Computed values

| crystal | space group | method | result |
|---|---|---|---|
| Fr2KRhF6 | Fm-3m | r2SCAN shifted to the HSE06 gap | photon energy hν at the 10 per micron onset of direct absorption 7.75 eV; direct absorption coefficient at 589 nm 0.00 per μm; photovoltaic efficiency limit of a 0.5 μm film from direct optical transitions 0.0 % |
| Pt₂Cu₃Zn | P2₁/m | r2SCAN meta-GGA | ρλ along the worst axis 12.2 ×10⁻¹⁶ Ω m² |
| Cs₂Ag₂HfTe₄ | C222 | r2SCAN meta-GGA | r2SCAN gap without SOC 1.74 eV |
| Mn₂CoAl | P4mm | r2SCAN meta-GGA | Co magnetic moment 1.45 μ_B |